First-principles data

According to r2SCAN-L, tetragonal BiIn [P4/nmm, no. 129] ((001) in-plane biaxial strain of +2.4%) (remark: doubtful: the result may have an error that comes from the set-up or the analysis) has a density of states within about 0.2 eV of the Fermi level of 0.474 states/eV per atom and a mean Fermi velocity of 8.237 10⁵ m/s.

According to BEEF-vdW, cubic InY3N [Pm-3m, no. 221] has a density of states within about 0.2 eV of the Fermi level of 0.421 states/eV per atom, a shear modulus (Hill average) of 64.26 GPa, a Young's modulus (Hill average) of 154.4 GPa, an elastic constant C11 of 172.6 GPa, an elastic constant C12 of 42.98 GPa and an elastic constant C44 of 63.89 GPa.

According to PBEsol, tetragonal GaAgSi5 [P4/mmm, no. 123] has a density of states within about 0.2 eV of the Fermi level of 0.370 states/eV per atom.

According to SCAN+rVV10, 1T-PdSe2 has a density of states within about 0.2 eV of the Fermi level of 0.360 states/eV per atom and a mean Fermi velocity of 5.261 10⁵ m/s.

At the r2SCAN level, tetragonal Ag2ScSi2 [I4/mmm, no. 139] (in the EuAg2Si2 lattice) shows a density of states within about 0.2 eV of the Fermi level of 0.285 states/eV per atom.

According to r2SCAN, BaCuIn [P-6m2] has a density of states within about 0.2 eV of the Fermi level of 0.693 states/eV per atom, a mean Fermi velocity of 5.303 10⁵ m/s, a Drude plasma energy (mean over directions) of 4.630 eV, a Drude plasma energy (in the basal plane) of 4.746 eV, a Drude plasma energy (along c) of 4.388 eV and a resistivity times mean free path, ρλ (mean over directions) of 15.08 10⁻¹⁶ Ω m².

At the HSE06 level, InGaAsSb [P4mm] (+0.75% biaxial strain in the (001) plane) shows a density of states within about 0.2 eV of the Fermi level of 0.322 states/eV per atom, a mean Fermi velocity of 8.984 10⁵ m/s, an energy relative to the unstrained cell of 1.037 meV/atom and a mean in-plane stress, positive in tension of 0.663 GPa.

At the PBEsol level, orthorhombic MoTi3Si2 [Fmm2, no. 42] (-1% [010] uniaxial strain) shows a density of states within about 0.2 eV of the Fermi level of 0.753 states/eV per atom, an energy relative to the unstrained cell of 1.348 meV/atom and a uniaxial stress, positive in tension of -2.975 GPa.

At the PBEsol level, tetragonal TaW3 [P4/mmm, no. 123] shows a density of states within about 0.2 eV of the Fermi level of 0.364 states/eV per atom, a mean Fermi velocity of 7.860 10⁵ m/s, a shear modulus (Hill average) of 132.5 GPa, a Young's modulus (Hill average) of 346.1 GPa, an elastic constant C11 of 468.2 GPa and an elastic constant C12 of 225.6 GPa.

According to r2SCAN, Hg4MgS5 [R-3m] (remark: doubtful) has a density of states within about 0.2 eV of the Fermi level of 0.342 states/eV per atom.

At the TASK level, cubic AlHgIrTi [F-43m, no. 216] shows a density of states within about 0.2 eV of the Fermi level of 0.472 states/eV per atom and a mean Fermi velocity of 2.838 10⁵ m/s.

According to optB88-vdW, monoclinic Al2Cu3Ag2 [C2/m, no. 12] (-2% [001] uniaxial strain) has a density of states within about 0.2 eV of the Fermi level of 0.262 states/eV per atom.